1. interstitial carbon close to the interface of Al2O3 with the (0001) face of 4H-SiC, 3.6 Å into the 4H-SiC from interface 2, the C face, (000-1), of 4H-SiC against Al2O3, bonded to 1 C + 3 Si at charge +2, bonded to 1 C + 3 Si at charge -2: HSE06 (remark: one site in one model; includes a wider rearrangement of the stack; not converged with the cell's size; this method missed its lab check; includes rebonding) vertical transition level for charge -1 to -2 above the VBM of 4H-SiC 3.30 eV, energy gained by relaxing the defect in charge state -2 from the geometry of charge state -1 0.91 eV, vertical transition level for charge -2 to -1 above the VBM of 4H-SiC 1.54 eV, energy gained by relaxing the defect in charge state -1 from the geometry of charge state -2 0.85 eV, ΔQ (-1/-2) 2.9 amu^½ Å
2. interstitial C near the interface of nitrided SiO2 on the polar faces of 4H-SiC, 5.9 Å into the 4H-SiC from interface 1, the Si face, (0001), of 4H-SiC against nitrided SiO2, bonded to 1 C + 2 Si at charge +2, bonded to 1 C + 3 Si at charge -2: HSE06 (remark: one site in one model; this method missed its lab check; includes rebonding) vertical transition level for charge +1 to 0 above the VBM of 4H-SiC 2.18 eV, energy gained by relaxing the defect in charge state 0 from the geometry of charge state +1 0.55 eV, vertical transition level for charge 0 to +1 above the VBM of 4H-SiC 1.13 eV, energy gained by relaxing the defect in charge state +1 from the geometry of charge state 0 0.51 eV, ΔQ (+1/0) 5.3 amu^½ Å